When RuNbN2 (P-3m1) (on the lattice of TaNbN2) is calculated with LDA, the DOS within ~0.2 eV of E_F is 0.798 states/eV per atom.
We ran PBE on rock-salt HfN and found that its DOS within ~0.2 eV of E_F is 0.304 states/eV per atom and its avg. Fermi velocity v_F is 10.80 10⁵ m/s.